Task: estimate the r2SCAN meta-GGA result for Sc4GeTe3 (P6_3/mmc, no. 194).
Answer: ΔHf -1.28 eV per atom

Q: What does r²SCAN+rVV10 give for ordered Hg0.5Cd0.5Se (P-4m2, no. 115)?
A: The ΔHf is -0.47 eV per atom.

Task: estimate the r2SCAN meta-GGA result for Pd5HgSe (P4/mmm).
Answer: ΔHf -0.23 eV per atom

Task: estimate the r2SCAN meta-GGA result for rock-salt ScN (Fm-3m) (no spin).
Answer: ΔHf -2.18 eV per atom
Measurements on ScN (Fm-3m) find a formation enthalpy of -75 kcal/mol (298 K).

Task: estimate the r²SCAN0 result for Pd8Pt7OsF48 (R-3, no. 148).
Answer: ΔHf -1.70 eV per atom

Task: estimate the r2SCAN meta-GGA result for MgIn (P4/mmm).
Answer: ΔHf -0.14 eV per atom

Task: estimate the r²SCAN+rVV10 result for Y5Ni2Bi (I4/mcm, no. 140).
Answer: ΔHf -0.48 eV per atom

Task: estimate the HSE06 hybrid DFT result for BiScO4 (P2/c, no. 13).
Answer: ΔHf -1.97 eV per atom